Computed values

C_Si near the nitrided SiO2/4H-SiC(11-20) interface (0.9 Å into the 4H-SiC from interface 1, at a site bonded to 1 C + 2 N + 1 O) was studied in HISS (remark: one site in one model; the same calculation in HSE06 missed its lab check), where its effective correlation energy U (negative for negative-U behavior), charge state +1 equals 0.79 eV, its effective correlation energy U (negative for negative-U behavior), charge state 0 equals 3.33 eV and its effective correlation energy U (negative for negative-U behavior), charge state -1 equals 0.85 eV.